First-principles data

| Crystal | Symmetry | System | Theory | Remark | Result |
|---|---|---|---|---|---|
| β-Si3N4 | P63/m | interstitial Fe, net spin 3 μB at charge -1 and 2 μB at charge -2, in a metastable form at charge -2 | DD-r2SCAN | a real capture probably passes through an excited state; such barriers missed their lab check, and real ones can be far lower | classical electron capture barrier at charge -1 from the configuration coordinate diagram 0.12 eV; Marcus electron-capture barrier, q = -1 0.05 eV |
| gas-phase dissociation S(OH)(OiPr)⁺ → S(OiPr)⁺ + OH | - | - | ωB97M-V//ωB97X-D3(BJ) | not checked against measurements | D(0 K) 3.46 eV |
| non-crystalline In–Ga–Zn oxide with [In]:[Ga]:[Zn] = 1:2:1 | - | O atom (neighbours Ga at 1.83 Å (which has 4 O), Zn at 1.89 Å (4 O), In at 2.05 Å (5 O)), melt-quench model no. 2, without defects, 1 eV smearing, energy calibration from the experimental ZnO peak position | r2SCAN with half a core hole | such values missed their lab check; a learned potential made the glass | O K-edge onset energy (σ = 0.25 Mb) 531.69 eV; center of gravity of the O K-edge absorption from 528 to 548 eV 539.20 eV; O K-edge XAS peak position (1st of 4 peaks) 532.5 eV; hν at the 2nd of 4 O K-edge absorption maxima 535.9 eV; O K-edge absorption peak energy (3rd of 4 peaks) 537.5 eV; O K-edge NEXAFS peak position (4th of 4) 547.3 eV |
| [Ru(C₂H₆O₇P₂)(H₂O)₄]⁺ cation in water | - | octahedral, doublet, ligand bound by 2 phosphoryl O, protonated at alcohol O and phosphoryl O ×2; ligand, in any protonation state: 1-hydroxyethane-1,1-diphosphonate | B3LYP-D4/C-PCM with no outer waters | - | distance from the most positive H to its bonded O atom 0.973 Å; zero-point vibrational energy 554.5 kJ/mol; CN(Ru) 6 |